With rev-vdW-DF2, we obtain for a substitutional Cd impurity at the Au site in tetragonal Pd2Au in #139 (1 of 9 replaced) (remark: doubtful: it includes the strain energy of another functional's geometry) a substitution energy E_sub of -0.88 eV.